crystal	symmetry	case	functional	remark	result
gaseous TiCp(NH2)2⁺	-	singlet, cation of: diamido(cyclopentadienyl)titanium	ωB97X-D3(BJ)	-	stockholder (Hirshfeld) charge on Ti 0.67 e; cyclopentadienyl Hirshfeld charge q(Cp) 0.34 e; Hirshfeld charge per amido ligand 0.00 e
non-crystalline In-Zn oxide of metal composition In:Zn = 2:1	-	O atom (bonded to 3 In and 1 Zn at 2.04 to 2.24 Å), pristine, quenched model 1	LAK on r2SCAN geometries	such values missed their lab check; a learned potential made the glass	nuclear quadrupole coupling constant C_Q of ¹⁷O 2.64 MHz
polar orthorhombic (Pca21) ZrO2 with Sr on 3.12% of the cation sites and Mo on 3.12% of the cation sites	-	stress-free, one quasi-random Zr30SrMoO64 cell, single domain, axis 1 the long one and 3 along the polarization as counted from fluorite	DFT-PBEsol	not checked against measurements	elastic stiffness C$_{11}$ 314 GPa; elastic stiffness C$_{22}$ 353 GPa; elastic stiffness C$_{33}$ 340 GPa; elastic stiffness C$_{23}$ 119 GPa; elastic stiffness C$_{13}$ 96 GPa; elastic stiffness C$_{12}$ 124 GPa
bare (001) surface of C54-TiSi$_{2}$	-	C atom (bonded to 3 H and C) of intact adsorbed acetic acid, surface coverage 0.64 nm⁻²	PBEsol ΔSCF on r2SCAN+rVV10 geometries	not checked against measurements; the thin slab distorts; the surface is metastable, as it has a lower form	C 1s core-level shift relative to C bonded to 3 H and one C in gas-phase AcOH after adding the work function of the adsorbate-free surface -2.26 eV
SiF3I adsorbed on Co/Si-terminated CoSi(100)	-	-	rev-vdW-DF2	-	shortest interfacial I–Co bond, adsorbate I to surface Co 2.60 angstrom; fluorine–silicon bond length in the adsorbate 1.58 angstrom; silicon–iodine bond length in the adsorbate 2.46 angstrom
amorphous indium gallium zinc oxide with an atomic ratio of In:Ga:Zn = 1:3:2	-	O atom (bonded to 2 Ga and 1 Zn; 3.73 Å from the defect) at an O vacancy holding one H (charge -1; as H on metal; the missing O was bonded to 1 Ga and 3 Zn; nearest metals Ga at 1.6 Å, Zn at 1.6 Å, Ga at 2.0 Å, Ga at 3.2 Å and Ga at 3.3 Å)	DFT-r2SCAN	such values missed their lab check; a learned potential made the glass; it may ionize in a larger cell; metals trap two of the electrons, and in HSE06 such forms are almost never as stable as charge +1	nuclear quadrupole coupling constant C_Q of ¹⁷O 5.14 MHz; asymmetry parameter η of the electric field gradient tensor 0.33
P-3m1 Pt2Al3(01-12) with one adsorbed F atom per cell	-	slab supercell with a 151 Å² surface area per side	PBEsol+SOC + Boltzmann transport	the same calculation in r2SCAN missed its lab check on pure metals	diffuse scattering fraction 1 - p (0 for specular scattering) 0.574; ⟨Δρ·d⟩ per surface, average over current directions, thick film 17.12 μΩ cm nm; resistivity increase due to surface scattering times film thickness, per surface, for thick films carrying current along [2-1-10] 4.35 μΩ cm nm; resistivity increase due to surface scattering times film thickness, per surface, for thick films carrying current along [01-1-1] 30.20 μΩ cm nm; diffuse electron scattering cross section per defect 4.5 Å²; Δ(ρt) relative to the clean surface, per defect per nm² 1.35 μΩ cm nm
metal-insulator-metal stack of amorphous HfO$_{2}$ and amorphous SiO$_{2}$ with TiN(001) electrodes (oxygen excess of 1.7 nm⁻²)	-	O atom (bonded to 2 Si at 1.59 to 1.64 Å with an angle of 143°; 3.4 Å into the amorphous SiO2 from the electrode's outer plane) in a stack	r2SCAN ΔSCF	atoms' shifts narrowly missed their lab check; one small model of the interface; the oxide's binding energies are probably too high	O 1s CEBE (zero at E$_{F}$, scale calibrated to one measured line) 532.52 eV
hydrogen interstitial (H_i) in a-In-Ga-Zn-O with In:Ga:Zn = 2:3:1	-	charge state +1, H forms a hydroxyl on an O with two Ga neighbours (1.91, 1.98 Å) and one In (2.50 Å), nearest other O 1.9 Å from H	DFT-r2SCAN	a learned potential made the glass; this method's wavenumbers just missed their lab check	harmonic O–H stretch wavenumber 3395 cm^-1; interatomic distance of the O–H bond 0.983 angstrom; net charge on H by Bader partitioning 0.64 e
atomic N adsorbed on Ir(111), with a quarter layer of O in fcc hollows (2×2)	-	coverage 0.98 per nm²	r2SCAN+rVV10	not checked against measurements	electronic adsorption energy ΔE$_{ads}$, exothermic negative -4.68 eV; adsorption energy referenced to half a gas-phase N$_{2}$ molecule 0.11 eV
α-cristobalite SiO$_{2}$(101) terminated by 4.9 non-geminal single silanol groups per nm²	-	reaction Sn-O-H* + Hf(NMe2)4 → Sn-O-Hf(NMe2)3* + HNMe2 (next cycle's ligand exchange; following O-H* + SnCl4 → O-SnCl3* + HCl and then O-SnCl3* + H2O → O-SnCl2(OH)* + HCl and then O-SnCl2(OH)* + H2O → O-SnCl(OH)2* + HCl and then O-SnCl(OH)2* + H2O → O-Sn(OH)3* + HCl; the grafted Sn is bonded to one O and one OH of the surface), surface cell area 1.63 nm²	transition-state theory on HSE06-D3(BJ)//r2SCAN+rVV10	r2SCAN+rVV10 missed its lab check on barriers; a lower path may exist; other bonds change too; the products lie above the transition state	log10 of the surface reaction rate constant in s⁻¹, starting from the adsorbed state, at 100 °C 9.6; log10 of the surface reaction rate constant in s⁻¹, starting from the adsorbed state, at 200 °C 10.3; log10 of the surface reaction rate constant in s⁻¹, starting from the adsorbed state, at 300 °C 10.8; log10 of the surface reaction rate constant in s⁻¹, starting from the adsorbed state, at 400 °C 11.1
amorphous Al$_{2}$O$_{3}$ with a surface fluorine density of 7.2 nm⁻²	-	Hf atom (bonded to 4 Cl, and to F and O of the surface) of intact adsorbed HfCl4, surface coverage 0.90 nm⁻²	HSE06 ΔSCF on r2SCAN+rVV10 geometries	not checked against measurements; one small patch, and a learned potential made the glass; the surface is metastable, as it has a lower form; at best metastable, as a reacted form is lower; less sure for a transition metal in a compound	Hf 4f7/2 binding energy shift relative to Hf bonded to 4 Cl in gas-phase HfCl$_{4}$ -0.94 eV
pristine copper (111) surface	-	one impact of a neutral 25 eV H atom, incident at 90° to the surface plane, undeflected path 0.71 Å from one Cu and 1.90 Å from a second, both in the topmost layer, target temperature 0 K, depth increasing inward from the highest host atom	r2SCAN molecular dynamics	the total energy wasn't well conserved; one trajectory, not a mean; leaves out the loss to the electrons, which may be larger	E$_{kin}$ of the slab at 26.6 fs 1.23 eV; E$_{kin}$ of the slab at 67.2 fs 0.26 eV
orthorhombic Hf0.5Zr0.5O2 between TiN(111) electrodes with 5.6 more O per nm²	-	Al on Hf's site (3.1 Å into the orthorhombic Hf0.5Zr0.5O2 from the electrode's outer plane that the polarization points towards; nearest its centre are Al at 0.0 Å, O at 1.8 Å and O at 1.9 Å) in a stack	PBEsol on r2SCAN geometries	atoms' shifts narrowly missed their lab check; one small model of the interface; the oxide has a head-to-head domain wall	change in initial-state O 1s binding energy caused by the defect at one atom 3.1 Å from its centre -0.57 eV; change in initial-state O 1s binding energy caused by the defect at one atom 3.2 Å from its centre -0.30 eV; change in initial-state Ti 2p binding energy caused by the defect at one atom 3.2 Å from its centre 0.21 eV; change in initial-state Zr 3d binding energy caused by the defect at one atom 3.4 Å from its centre 0.15 eV; change in initial-state Hf 4f binding energy caused by the defect at one atom 3.6 Å from its centre -0.14 eV; defect-induced O 1s core-level binding energy shift (initial-state approximation, mean of 2 atoms at 3.7 Å from the defect centre, lower-valued of 2 groups there) 0.00 eV
gaseous Si(tBu)Cl2	-	name: (tert-butyl)dichlorosilicon	binary-encounter-Bethe (BEB) theory on Hartree-Fock orbitals with an ωB97M-V threshold	not checked against measurements	electron-impact total ionization cross section (TICS) at 50 eV 18.3 Å²; electron-impact total ionization cross section (TICS) at 70 eV 19.3 Å²; electron-impact total ionization cross section (TICS) at 100 eV 18.7 Å²; electron-impact total ionization cross section (TICS) at 200 eV 14.5 Å²; electron-impact total ionization cross section (TICS) at 500 eV 8.39 Å²; electron-impact total ionization cross section (TICS) at 1000 eV 5.04 Å²
CHC-covered Al-terminated Al$_{3}$Ti(110)	-	1.4 nm² surface supercell	optB88-vdW//rev-vdW-DF2	not checked against measurements; the surface itself rearranges; lies above a mixture of thinner and denser layers in rev-vdW-DF2	ΔE$_{f}$ per adsorbate at 2.9 nm^-2 vs. CH$_{4}$(g) and H$_{2}$(g), mean 2.92 eV
4H-carborundum	-	$\mathrm{H_{i}}$–$\mathrm{P_{C}}$ center, 4H polytype, charge +1, spin 1/2, on the hexagonal site of C, about Cs symmetry, nucleus: P with 1 H at 1.72 Å and 4 Si at 2.15 to 2.18 Å, part of the defect, 1.72 Å from the atom with the most spin	DFT-HSE06	this charge is never the stable one	net unpaired spin inside the atomic Voronoi polyhedron 0.104 electrons; net s-electron spin within the atom's projector augmented-wave sphere 0.006 electrons; atomic p spin population ρ$_{p}$ (PAW sphere) 0.015 electrons; d-projected spin magnetization within the atom's PAW sphere 0.045 electrons
4H-SiC (P63mc) doped with aluminum to 1.0×10²¹ cm⁻³ (2.08% of the carbon sites)	-	charge-neutral periodic doping, hexagonal site bonded to 4 silicon atoms, cell fixed to the undoped r2SCAN lattice, dopant site symmetry 3m, no spin-orbit interaction	HSE06 on r2SCAN geometries	not checked against measurements; another form is close in energy, and other methods may prefer it	band velocity relative to the undoped band's (corrected for the array's band folding, valence band, at the level that one hole per dopant would reach) 0.80; unfolded VB spectral weight retention at the one-hole-per-dopant level 75 %; share of the band on Al (valence band, at the level that one hole per dopant would reach) 0.5 %; share of the band on the replaced atom before doping (valence band, at the level that one hole per dopant would reach) 1.6 %
the gas-phase dissociative electron attachment e⁻ + RuCpCl(CO)2 → RuCpCl(CO)⁻ + CO	-	-	PBE0-D3(BJ)//ωB97X-D3(BJ)	not checked against measurements	thermodynamic threshold (T = 0 K) -0.07 eV
wet-etch step in which aqueous OH⁻ breaks the Ga-As bond of the GaAs cluster model Ga(OH)$_{2}$(H$_{2}$O)-AsH$_{2}$	-	microsolvated by 6 additional H2O, c(etchant) = 1 mol/L, bond hydrolysis	r2SCAN-D4/SMD//B3LYP-D4	this method missed its lab check; includes the metal's uptake of water; the metal may hold too few waters	reactant-complex free energy at 25 °C, referenced to the free reactants -60.2 kJ/mol; Gibbs energy of the intermediate relative to the separated reactants (with the bond broken and no new group other than water on the metal, 25 °C) 12.1 kJ/mol; ΔG‡(TS2, H transfer) measured from the separated reactants at 25 °C 6.9 kJ/mol; ΔG of the product complex vs. separated reactants (25 °C) -49.2 kJ/mol
hydroxylated monoclinic HfO2(001), with 7.6 bridging OH per nm²	-	reaction O-H* + O-Hf(NMe2)3* → (O)2Hf(NMe2)2* + HNMe2 (later ligand exchange; following O-H* + Hf(NMe2)4 → O-Hf(NMe2)3* + HNMe2; the grafted Hf is bonded to two O and one OH of the surface), 1.06 nm² cell	transition-state theory on r2SCAN+rVV10	this method missed its lab check on barriers	log10 k (k in s⁻¹) at 100 °C 8.3; log10 k (k in s⁻¹) at 200 °C 9.3; log10 k (k in s⁻¹) at 300 °C 10.0; log10 k (k in s⁻¹) at 400 °C 10.5
amorphous InGaZnO$_{4}$ generated with a cooling rate of 270 K/ps	-	O atom (bonded to 1 In, 1 Ga and 2 Zn at 1.84 to 2.18 Å), pristine, quenched model 4	r2SCAN with semicore states	such values missed their lab check; a learned potential made the glass; the sign means little, as η is near 1	nuclear quadrupole coupling constant C_Q of ¹⁷O 2.51 MHz
gaseous CoCl2(NH3)⁺	-	quintet, cation of: amminedichlorocobalt	ωB97X-D3(BJ)	-	stockholder (Hirshfeld) charge on Co 0.56 e; charge on each chlorine atom by Hirshfeld partitioning 0.01 e; Hirshfeld ligand charge q(NH₃) 0.42 e; Co Hirshfeld spin population 2.94; Hirshfeld ρ$_{s}$ per Cl atom 0.47; integrated Hirshfeld spin density on the NH₃ ligand 0.11
gas-phase dissociative ionization e⁻ + Mo(NtBu)Br → Mo(NtBu)⁺ + Br + 2 e⁻	-	-	ωB97M-V//ωB97X-D3(BJ)	not checked against measurements	thermodynamic threshold (T = 0 K) 10.30 eV
ordered In$_{0.125}$Al$_{0.875}$N	#8	$\mathrm{Co_{i}}$, chemically ordered alloy, elemental reservoirs (Δμ$_{i}$ = 0 for all species)	DFT-HSE06	a lower state may be missing; a hybrid suits this metal reservoir poorly; not checked against measurements	ΔH$_{f}$ (E$_{F}$ = E$_{VBM}$ + E$_{g}$/2) 3.37 eV; equilibrium charge state for a mid-gap Fermi level 1 e; charge-state +3 formation energy (E$_{F}$ at the VB maximum) -0.81 eV; charge-state +2 formation energy (E$_{F}$ at the VB maximum) -0.36 eV; charge-state +1 formation energy (E$_{F}$ at the VB maximum) 1.10 eV; charge-state 0 formation energy (E$_{F}$ at the VB maximum) 5.03 eV
gas-phase reaction Hf(CH3O)(MeCp)2(CH3) + cyclo[NHSiH2NHSiH2] → Hf(cyclo[NSiH2NHSiH2])(CH3O)(MeCp)(CH3) + MeCpH	-	second reactant: a molecular model of a silazane ring of two Si; surface modeled: silicon nitride; MeCpH: 1-methylcyclopentadiene	transition-state theory with Eckart tunneling on PBE0-D3(BJ)//ωB97X-D3(BJ)	not checked against measurements; a structure keeps a stray imaginary mode	decadic logarithm of the reaction rate constant in cm³ per molecule per second at 100 °C in the high-pressure limit -28.5; decadic logarithm of the reaction rate constant in cm³ per molecule per second at 200 °C in the high-pressure limit -25.9; decadic logarithm of the reaction rate constant in cm³ per molecule per second at 300 °C in the high-pressure limit -24.1; decadic logarithm of the reaction rate constant in cm³ per molecule per second at 400 °C in the high-pressure limit -22.8
non-crystalline Ga-Zn oxide of metal composition Ga:Zn = 1:5	-	O atom (bonded to 1 Ga and 3 Zn; 3.51 Å from the defect) at an O vacancy (charge 0; the missing O was bonded to 1 Ga and 2 Zn; nearest metals Ga at 1.6 Å, Zn at 1.7 Å, Zn at 2.4 Å, Zn at 2.8 Å and Zn at 2.8 Å)	DFT-r2SCAN	not checked against measurements; a learned potential made the glass; with the core hole its sign may differ	initial-state O 1s core-level shift (CLS) from the mean O binding energy in the defect-free film 0.75 eV; ΔE$_{B}$(O 1s, initial state) with respect to the same site in the defect-free cell 0.21 eV
Sn_5 cluster supported on a MoS$_{2}$ monolayer	-	most stable 3D or vertical isomer	r2SCAN+rVV10	-	minimum Sn–Sn distance within the cluster 2.83 angstrom; minimum distance to surface S atoms 2.85 angstrom; sum of the Bader charges of the cluster atoms 0.32 e; cluster net spin magnetic moment from Hirshfeld analysis 0.0 μ_B; cluster–support adhesion energy, E$_{adh}$ (gas-phase cluster fixed in the adsorbed geometry as reference, positive for binding) 0.97 eV
H* on O-precovered, Al/Ni-terminated NiAl(110) (10.7 O/nm²)	-	0.94 nm² surface supercell	optB88-vdW//rev-vdW-DF2	the same calculation in rev-vdW-DF2 missed its lab check on clean surfaces; the surface itself rearranges	formation energy relative to H$_{2}$(g) -0.33 eV; adsorption energy relative to that on the clean surface (positive = destabilized) -0.08 eV
Co(CO)$_{3}$(NO) on (1×1)-H/Ru(0001), H at fcc sites	-	coverage 0.99 per nm², reacted: CoC3HNO4 (with H from the surface, on H and Ru)	vdW-DF2	not checked against measurements; other products may be lower	reaction energy for chemisorption from the gas, with reaction at the surface (negative = exothermic) -0.08 eV
EtSH adsorbed on bare cubic TaN(100), distorted	-	coverage 0.65 per nm², intact	vdW-DF2	the thin slab distorts; the surface is metastable, as it has a lower form	closest bonding distance of adsorbate S to surface Ta 2.73 angstrom
the reaction CH3O* → HCHO* + H* on Al/Rh-terminated RhAl(110)	-	-	rev-vdW-DF2	-	length of the breaking C-H bond in the transition state 1.59 angstrom; modulus of the imaginary harmonic frequency of the transition structure on a rigid slab 808 cm^-1; Bader charge on the adsorbate in the transition state (net) -0.76 e; ZPE correction to the forward barrier -0.15 eV